Formula & Symmetry & Case & Functional & Remark & Result \\
\hline
SrCuCrS3 & P21/m & - & DFT (PBEsol) & - & shear modulus (Hill average) 35.78 GPa; Young's modulus (Hill average) 90.90 GPa; largest spin moment on one atom 2.709 μB; Poisson's ratio (Hill average) 0.270 \\
potassium gold chloride K$_{5}$AuCl$_{4}$ & No. 12 & - & PET-OMat-S+D3(BJ) (machine-learned potential) & - & bulk modulus 17 GPa \\
Rb$_{3}$OI & No. 194 & neutral iodine vacancy (VI), 30-site supercell, all Δμ = 0 relative to the elemental phases & WC & doubtful: it includes the strain energy of another functional's geometry & defect formation energy 3.59 eV \\
Cd$_{2}$Zn$_{5}$HgS$_{2}$Te$_{6}$ & No. 38 & - & SevenNet-0 (machine-learned potential) & - & bulk modulus 42 GPa \\
gold antimonide Au$_{2}$Sb & No. 194 & (11-20) surface plane, 10.4 Å thick film & DFT (r2SCAN) & - & mean distance to the nearest neighbour 2.729 Å; distance between the film's outermost nuclei 8.611 Å; shortest distance between two atoms 2.688 Å \\
Nb-Pd compound NbPd$_{7}$ & No. 139 & (100) surface plane, 5.9 Å thick film & vdW-DF3-opt1 & - & density of states within about 0.2 eV of the Fermi level 0.911 states/eV per atom \\
CsBH$_{4}$(001) surface & No. 216 & 7.2 Å thick film & DFT (r2SCAN) & - & electron affinity 0.53 eV \\
niobium palladium silicide NbPdSi & No. 62 & (010) surface plane, 7.5 Å thick film & optB88-vdW & - & work function 4.60 eV \\
yttrium copper phosphide Y$_{2}$Cu$_{2}$P$_{3}$ & No. 2 & neutral phosphorus vacancy (VP) (4-fold site), 28-site supercell, all Δμ = 0 relative to the elemental phases & hybrid DFT (HSE06) & doubtful: it includes the strain energy of another functional's geometry & defect formation energy 3.13 eV \\
Ba-Zn-In compound BaZnIn$_{6}$ & No. 123 & neutral barium vacancy (VBa), 32-site supercell, all Δμ = 0 relative to the elemental phases & r2SCAN+rVV10 & - & defect formation energy 3.17 eV \\
Pd₂PrSi₂ (100) surface & I4/mmm, tetragonal & slab thickness = 4.1 Å & GAM & not the ground state & density of states within about 0.2 eV of the Fermi level 2.402 states/eV per atom; spin polarisation near the Fermi level 65.19 %; largest spin moment on one atom 2.389 μB \\
TlHgGaF6 & P312 & - & DFT (PBEsol) & - & mean electronic relative permittivity 2.733; long-wavelength refractive index (mean over directions) 1.653 \\
Ta-Mo compound TaMo & No. 139 & substitutional titanium impurity at the tantalum site (TiTa) (8-fold site), sublattice concentration 1/16 & DFT (PBEsol) & - & substitution energy 0.16 eV \\
TaTiV3W & R3m & - & hybrid DFT (HSE06) & - & density of states within about 0.4 eV of the Fermi level 1.085 states/eV per atom; energy of mixing from Ta2V3W and Ti2V3W in the R-3m structure 6.106 meV/atom \\
Sb$_{2}$Se$_{2}$Te & No. 160 & substitutional germanium impurity at the selenium site (GeSe) (6-fold site), sublattice concentration 1/14 & r2SCAN+D3(BJ) & - & lattice constant a 4.099 Å; lattice constant c 29.44 Å; mean distance from the doped site to its 6 nearest neighbours 2.869 Å; change in volume per atom -1.051 % \\
HfTa2TiSe8 & - & I substituting for Se (site 1 of 8) in a sheet, 1 in 32 & HISS & doubtful & work function 5.33 eV \\
Al$_{5}$PAsSb$_{3}$(100) surface & No. 44 & 8.4 Å thick film & DFT (r2SCAN) & - & surface energy 0.69 J/m2 \\
Mo-Co-Pt-Al compound Mo$_{3}$Co$_{2}$PtAl$_{2}$ & No. 6 & - & optB88-vdW & - & density of states within about 0.4 eV of the Fermi level 0.929 states/eV per atom \\
K-Cd-Sn compound K$_{2}$CdSn & No. 63 & substitutional indium impurity at the cadmium site (InCd), sublattice concentration 1/8 & hybrid DFT (HSE06) & - & theoretical gap between filled and empty levels 0.000 eV \\
lithium beryllium arsenide LiBeAs & No. 186 & (11-20) surface plane, 9.6 Å thick film & hybrid DFT (HSE06) & - & theoretical band gap 1.28 eV \\
sodium phosphide NaP & - & thin film exposing the (001) face, ca. 10 Å thick, outermost sodium exchanged for cesium & HSEsol & - & theoretical band gap 0.78 eV \\
Ta4C2N & R-3m & (11-20) surface, 7.8 Å film & DFT (LDA) & - & density of states within about 0.2 eV of the Fermi level 0.587 states/eV per atom \\
ThRh$_{2}$B$_{2}$C & No. 139 & substitutional sulfur impurity at the boron site (SB), sublattice concentration 1/10 & DFT (r2SCAN) & - & lattice constant a 3.856 Å; lattice constant c 10.45 Å; mean distance from the doped site to its nearest neighbour 1.664 Å; change in volume per atom 1.760 % \\
BaPdSbO₆ & P312, No. 149 & - & MACE-MPA-0 (machine-learned potential) & - & volume 16.2 Å³/atom \\